HSE06 with r2SCAN's spin-orbit shift run on BiITe/InSe bilayer finished: calculated energy gap of InSe = 2.39 eV, calculated energy gap of BiITe = 1.17 eV
HSE06 with r2SCAN's spin-orbit shift run on PtS2/HfNCl bilayer finished: calculated energy gap of HfNCl = 3.37 eV, calculated energy gap of PtS2 = 2.62 eV
HSE06 with r2SCAN's spin-orbit shift run on AlOCl/HfS3 bilayer finished: calculated energy gap of HfS3 = 1.94 eV, calculated energy gap of AlOCl = 7.51 eV
HSE06 with r2SCAN's spin-orbit shift run on GeS/WSe2 bilayer finished: calculated energy gap of WSe2 = 1.72 eV, calculated energy gap of GeS = 2.38 eV
HSE06 with r2SCAN's spin-orbit shift run on MoSeS on InSe finished: calculated energy gap of InSe = 2.39 eV, calculated energy gap of MoSeS = 1.94 eV
HSE06 with r2SCAN's spin-orbit shift run on PtSTe/ZrS2 bilayer (remark: unreliable, as it has next to no gap) finished: calculated energy gap of ZrS2 = 1.98 eV, calculated energy gap of PtSTe = 1.23 eV
HSE06 with r2SCAN's spin-orbit shift run on Ca(OH)2/PtTeSe bilayer finished: calculated energy gap of PtTeSe = 1.13 eV, calculated energy gap of Ca(OH)2 = 5.13 eV
HSE06 with r2SCAN's spin-orbit shift run on CaI2 on WSe2 finished: calculated energy gap of WSe2 = 1.72 eV, calculated energy gap of CaI2 = 4.65 eV
HSE06 with r2SCAN's spin-orbit shift run on PbO/WSe2 bilayer finished: calculated energy gap of WSe2 = 1.72 eV, calculated energy gap of PbO = 3.56 eV
HSE06 with r2SCAN's spin-orbit shift run on GeI2/PbI2 bilayer finished: calculated energy gap of PbI2 = 2.54 eV, calculated energy gap of GeI2 = 2.66 eV
HSE06 with r2SCAN's spin-orbit shift run on WSi2N4/ZrS3 bilayer finished: calculated energy gap of ZrS3 = 2.01 eV, calculated energy gap of WSi2N4 = 2.73 eV
HSE06 with r2SCAN's spin-orbit shift run on PbO/SnS bilayer finished: calculated energy gap of SnS = 2.13 eV, calculated energy gap of PbO = 3.56 eV